- WMoGeSi$_{3}$ (Amm2), Al incorporated on the Ge sublattice (AlGe), 1 out of 6: r2SCAN meta-GGA mean density of states in a window of roughly ±0.4 eV centred on E$_{F}$ 0.152 states/eV per atom
- Ti$_{5}$CN$_{4}$ (R$\bar{3}$m), neutral N-site vacancy (VN) (site 2 of 2), 40-atom simulation cell: GGA-PBE mean density of states in a window of roughly ±0.4 eV centred on E$_{F}$ 0.374 states/eV per atom